Computed values

1. BaF3Na (Pm-3m): r²SCAN net magnetization 0.00 μ_B/atom
2. Gd2Pd2Pt5 (C2/m): r²SCAN net magnetization 1.57 μ_B/atom
3. Br4CrV (C2/c): r2SCAN+U net magnetization 0.00 μ_B/atom
4. FeGaNb (P-62m): r²SCAN (remark: the magnetic order is undecided) net magnetization 0.22 μ_B/atom
5. AgF10Mn3 (C2/m): GGA-PBE net magnetization 0.86 μ_B/atom
6. K2HgCoO4 (C2): r2SCAN+U net magnetization 0.00 μ_B/atom
7. Cu2KS4V (Ama2): r2SCAN+D3 net magnetization 0.00 μ_B/atom
8. NaSn2BS6 (I-42d): r²SCAN net magnetization 0.00 μ_B/atom
9. Mn2PbSb (P-6m2): r²SCAN net magnetization 0.00 μ_B/atom
10. F2FeI2Zn (I4122): r2SCAN+U net magnetization 0.00 μ_B/atom
11. BaOsIr5P2 (P4/mmm): GGA-PBE net magnetization 0.00 μ_B/atom
12. Ba3I2O4Si (C2/c): GGA-PBE net magnetization 0.00 μ_B/atom
13. NaSnC6 (P-1): r2SCAN+rVV10 net magnetization 0.00 μ_B/atom
14. BaCl2O3Pb3 (P1): HSE net magnetization 0.00 μ_B/atom
15. Cs2Te3Zr (Cmcm): HSEsol net magnetization 0.00 μ_B/atom
16. SeTeZr (P3m1): r2SCAN+rVV10 net magnetization 0.00 μ_B/atom
17. AlW8Zr (R3m): GGA-PBE net magnetization 0.00 μ_B/atom
18. ZnHfTeO6 (P321): r2SCANh net magnetization 0.00 μ_B/atom
19. Sr3La2Mn2O9 (I4mm): r2SCAN+U (remark: the magnetic order is undecided) net magnetization 0.50 μ_B/atom
20. CsCuLa2Te4 (Cmcm): r²SCAN net magnetization 0.00 μ_B/atom
21. Nb4O5 (I4/mmm): r²SCAN net magnetization 0.00 μ_B/atom
22. F6Na2Th (P321): r2SCAN+rVV10 net magnetization 0.00 μ_B/atom
23. Ni5O6 (P4/mmm): r²SCAN net magnetization 0.00 μ_B/atom
24. double perovskite Ba2GdO6Ta (I4/m): r²SCAN net magnetization 0.70 μ_B/atom